{"compound": "Li₈GdO₆", "space_group": "#148", "method": "r²SCAN", "states at the Fermi level per eV per atom of its element (Gd 5d)": 0.017, "states at the Fermi level per eV per atom of its element (Gd 4f)": 0.85, "states at the Fermi level per eV per atom of its element (O 2p)": 1.06}
{"compound": "Y6InAl5", "space_group": "Immm", "method": "r²SCAN", "states at the Fermi level per eV per atom of its element (Y 4d)": 0.44, "states at the Fermi level per eV per atom of its element (In 5s)": 0.039, "states at the Fermi level per eV per atom of its element (In 5p)": 0.13, "states at the Fermi level per eV per atom of its element (Al 3p)": 0.15}